DFT results

According to PET-OMat-S (machine-learned potential), GaIn3Se2Te2 [F222] has a lowest zone-center optical phonon frequency (negative if imaginary) of -49.69 cm^-1.
According to GGA-PBE, Ga3O6Sc [P-3m1] has a lowest zone-center optical phonon frequency (negative if imaginary) of 95.10 cm^-1.
At the MACE-MPA-0 (machine-learned potential) level, Fe3Mn3O8 [R-3m] (remark: not the ground state) shows a lowest zone-center optical phonon frequency (negative if imaginary) of -211.0 cm^-1.
According to GFN1-xTB (tight binding), ordered Sn0.2Si0.3Ge0.5 [I-4m2] has a lowest zone-center optical phonon frequency (negative if imaginary) of 34.30 cm^-1.
At the rev-vdW-DF2 level, SiC (silicon carbide) [P63/mmc] (at 2 GPa) shows a lowest zone-center optical phonon frequency (negative if imaginary) of 37.09 cm^-1.
According to CHGNet 0.3.0 (machine-learned potential), LaO4ScZn [I4mm] has a lowest zone-center optical phonon frequency (negative if imaginary) of -227.4 cm^-1.
At the PET-OMAD-S (machine-learned potential) level, Ge2HfSi2Ti [F222] shows a lowest zone-center optical phonon frequency (negative if imaginary) of 107.5 cm^-1.
According to PET-OMat-S+D3(BJ) (machine-learned potential), wurtzite CdTe [P63mc] (+1% uniaxial strain along [1-100]) has a lowest zone-center optical phonon frequency (negative if imaginary) of 24.80 cm^-1.
According to GGA-PBEsol, Ba2O6SnZr [P4/mmm] (+2.4% biaxial strain in the (001) plane) has a lowest zone-center optical phonon frequency (negative if imaginary) of 71.77 cm^-1, an average high-frequency dielectric constant of 4.812, a long-wavelength refractive index n_∞ averaged over polarisation directions of 2.194 and a birefringence Δn (n_e − n_o) of 0.007.
According to MACE-MPA-0 (machine-learned potential), LaO6Ru2Sb [R3] has a lowest zone-center optical phonon frequency (negative if imaginary) of 87.97 cm^-1.
At the Stillinger-Weber (force field) level, CdHgSSe [P3m1] (-0.75% uniaxial strain along [11-20]) shows a lowest zone-center optical phonon frequency (negative if imaginary) of 67.72 cm^-1.
According to GGA-PBEsol, cubic silver oxide (+1.6% biaxial strain in the (110) plane, other dimensions held) has a lowest zone-center optical phonon frequency (negative if imaginary) of 43.66 cm^-1.
At the GGA-PBEsol level, InCu7O4 [C2/m] shows a lowest zone-center optical phonon frequency (negative if imaginary) of 32.98 cm^-1.
At the GGA-PBE level, HgMg2STe2 [P3m1] shows a lowest zone-center optical phonon frequency (negative if imaginary) of 26.11 cm^-1.
At the GGA-PBEsol level, HfO2 [P42/nmc] (-2% biaxial strain in the (110) plane) shows a lowest zone-center optical phonon frequency (negative if imaginary) of 106.0 cm^-1.
At the MACE-MPA-0 (machine-learned potential) level, AlGaIn3N5 [Cm] shows a lowest zone-center optical phonon frequency (negative if imaginary) of 77.78 cm^-1.
According to MACE-MPA-0 (machine-learned potential), BaCaMg2Zn2 [Amm2] has a lowest zone-center optical phonon frequency (negative if imaginary) of 36.18 cm^-1.
At the LDA level, B2NP [P3m1] (+0.5% uniaxial strain along [1-100]) shows a lowest zone-center optical phonon frequency (negative if imaginary) of 268.1 cm^-1.
At the MACE-MPA-0 (machine-learned potential) level, KLiNb2O6 [R3] shows a lowest zone-center optical phonon frequency (negative if imaginary) of 46.45 cm^-1.
At the PET-OMat-S (machine-learned potential) level, NbP [I41md] shows a lowest zone-center optical phonon frequency (negative if imaginary) of 177.9 cm^-1.
At the revPBE level, AlBP2 [P-4m2] shows a lowest zone-center optical phonon frequency (negative if imaginary) of 192.0 cm^-1.
According to LDA, 4H-GeC [P63mc] (-2% biaxial strain in the (0001) plane) has a lowest zone-center optical phonon frequency (negative if imaginary) of 124.7 cm^-1.
At the MACE-MPA-0 (machine-learned potential) level, BCoPd [Ima2] shows a lowest zone-center optical phonon frequency (negative if imaginary) of 57.49 cm^-1.
At the SevenNet-0 (machine-learned potential) level, HfO6RuSr2 [P4/mmm] shows a lowest zone-center optical phonon frequency (negative if imaginary) of 51.70 cm^-1.